First-principles data

AgIn in C2/m, (100) surface, 14.4 Å film / PBE / mean distance to the nearest neighbour: 2.939 Å / distance between the film's outermost nuclei: 13.06 Å / shortest distance between two atoms: 2.883 Å
AlGa2As3 in I-4m2, neutral Ga-on-Al antisite, 54-atom cell, from the pure elements / PBE / formation energy: 0.28 eV